Simulation summary

Within DD-RSH-CAM, an iodine dopant on an arsenic site (I_As) in Al8SbAs7 (F-43m) (ordered compound, not a random alloy, Wyckoff site 4b, 4 × Al at d_avg = 2.48 Å) is found to have a dNN(I–Al) at q = +2 of 2.84 angstrom, a displacement of I from the lattice site in charge state +2 of 0.02 angstrom, a dNN(I–Al) at q = +1 of 2.88 angstrom, a displacement of I from the lattice site in charge state +1 of 0.01 angstrom, a dNN(I–Al) at q = 0 of 2.80 angstrom and a displacement of I from the lattice site in charge state 0 of 0.02 angstrom.